DFT results

LAK predicts that cubic Sn7Ru3 (space group Im-3m, No. 229) (geometry optimized at the r²SCAN level) has an areal ballistic conductance for transport normal to the (001) plane of 0.291 ×10¹⁵ S/m², an areal ballistic conductance for transport normal to the (110) plane of 0.286 ×10¹⁵ S/m² and an areal ballistic conductance for transport normal to the (111) plane of 0.289 ×10¹⁵ S/m². HSE06 predicts that orthorhombic Ni4LaSi (space group Cmmm, No. 65) (r2SCAN cell and atomic positions, with b > a > c) has an areal ballistic conductance for transport normal to the (111) plane of 0.544 ×10¹⁵ S/m². PBEsol predicts that tetragonal Tl2Hg2Ba (space group P42/mnm, No. 136) (geometry optimized at the r²SCAN level) has an areal ballistic conductance for transport normal to the (001) plane of 0.288 ×10¹⁵ S/m², an areal ballistic conductance for transport normal to the (100) plane of 0.209 ×10¹⁵ S/m², an areal ballistic conductance for transport normal to the (110) plane of 0.214 ×10¹⁵ S/m², an areal ballistic conductance for transport normal to the (101) plane of 0.282 ×10¹⁵ S/m² and an areal ballistic conductance for transport normal to the (111) plane of 0.275 ×10¹⁵ S/m². PBEsol predicts that orthorhombic Ga2Rh5As (space group Pbam, No. 55) (r2SCAN cell and atomic positions, with b > a > c) has an areal ballistic conductance for transport normal to the (001) plane of 0.493 ×10¹⁵ S/m², an areal ballistic conductance for transport normal to the (100) plane of 0.412 ×10¹⁵ S/m², an areal ballistic conductance for transport normal to the (010) plane of 0.384 ×10¹⁵ S/m², an areal ballistic conductance for transport normal to the (110) plane of 0.406 ×10¹⁵ S/m², an areal ballistic conductance for transport normal to the (101) plane of 0.455 ×10¹⁵ S/m² and an areal ballistic conductance for transport normal to the (011) plane of 0.479 ×10¹⁵ S/m². r2SCAN predicts that hexagonal Y5Ge3C (space group P63/mcm, No. 193) (geometry optimized at the r²SCAN level) has an areal ballistic conductance for transport normal to the (0001) plane of 0.381 ×10¹⁵ S/m², an areal ballistic conductance for transport normal to the (10-10) plane of 0.136 ×10¹⁵ S/m², an areal ballistic conductance for transport normal to the (11-20) plane of 0.135 ×10¹⁵ S/m² and an areal ballistic conductance for transport normal to the (10-11) plane of 0.305 ×10¹⁵ S/m². PBEsol predicts that Pt2Mo-type VNi2 (space group Immm) (remark: not checked against measurements) has an areal ballistic conductance for transport normal to the (001) plane of 0.626 ×10¹⁵ S/m², an areal ballistic conductance for transport normal to the (100) plane of 1.49 ×10¹⁵ S/m², an areal ballistic conductance for transport normal to the (010) plane of 1.18 ×10¹⁵ S/m², an areal ballistic conductance for transport normal to the (110) plane of 1.39 ×10¹⁵ S/m², an areal ballistic conductance for transport normal to the (101) plane of 1.43 ×10¹⁵ S/m² and an areal ballistic conductance for transport normal to the (011) plane of 1.09 ×10¹⁵ S/m². r2SCAN with spin–orbit coupling gives hexagonal In6Au4K (space group P-6m2, No. 187) (geometry optimized at the r²SCAN level) an areal ballistic conductance for transport normal to the (0001) plane of 0.471 ×10¹⁵ S/m², an areal ballistic conductance for transport normal to the (10-10) plane of 0.340 ×10¹⁵ S/m², an areal ballistic conductance for transport normal to the (11-20) plane of 0.344 ×10¹⁵ S/m² and an areal ballistic conductance for transport normal to the (10-11) plane of 0.447 ×10¹⁵ S/m². PBEsol gives cubic Mg (space group Im-3m, No. 229) (geometry optimized at the r²SCAN level) (remark: the lattice has imaginary phonons at 295 K in one or more functionals) an areal ballistic conductance for transport normal to the (001) plane of 0.874 ×10¹⁵ S/m², an areal ballistic conductance for transport normal to the (110) plane of 0.892 ×10¹⁵ S/m² and an areal ballistic conductance for transport normal to the (111) plane of 0.901 ×10¹⁵ S/m². r2SCAN predicts that D022 Pd3Ta (remark: not checked against measurements) has an areal ballistic conductance for transport normal to the (001) plane of 0.449 ×10¹⁵ S/m², an areal ballistic conductance for transport normal to the (100) plane of 0.504 ×10¹⁵ S/m², an areal ballistic conductance for transport normal to the (110) plane of 0.545 ×10¹⁵ S/m², an areal ballistic conductance for transport normal to the (101) plane of 0.491 ×10¹⁵ S/m², an areal ballistic conductance for transport normal to the (111) plane of 0.533 ×10¹⁵ S/m² and a ballistic conductance per area, mean over all planes of 0.501 ×10¹⁵ S/m². HSE06 gives Rh5B4 (space group P63/mmc) (r2SCAN structure) an areal ballistic conductance for transport normal to the (0001) plane of 0.474 ×10¹⁵ S/m², an areal ballistic conductance for transport normal to the (10-10) plane of 0.452 ×10¹⁵ S/m², an areal ballistic conductance for transport normal to the (11-20) plane of 0.460 ×10¹⁵ S/m² and an areal ballistic conductance for transport normal to the (10-11) plane of 0.454 ×10¹⁵ S/m². HSE06 gives cubic Ga2V3N (space group P4132, No. 213) (geometry optimized at the r²SCAN level) (remark: a lower, magnetic state may exist) an areal ballistic conductance for transport normal to the (001) plane of 0.130 ×10¹⁵ S/m², an areal ballistic conductance for transport normal to the (110) plane of 0.129 ×10¹⁵ S/m² and an areal ballistic conductance for transport normal to the (111) plane of 0.131 ×10¹⁵ S/m². r2SCAN with spin–orbit coupling gives MgZn2-type Au2K (geometry optimized at the r²SCAN level) an areal ballistic conductance for transport normal to the (0001) plane of 0.303 ×10¹⁵ S/m², an areal ballistic conductance for transport normal to the (10-10) plane of 0.326 ×10¹⁵ S/m², an areal ballistic conductance for transport normal to the (11-20) plane of 0.342 ×10¹⁵ S/m² and an areal ballistic conductance for transport normal to the (10-11) plane of 0.369 ×10¹⁵ S/m².